Calculations on LaCoIr (space group Imma) with r2SCAN+rVV10 (remark: doubtful: the cells may be in different spin or electronic states, so their differences needn't come from the stated change) yield a mixing energy relative to LaIr2 and LaCo2 in the Fd-3m structure of 9.632 meV/atom.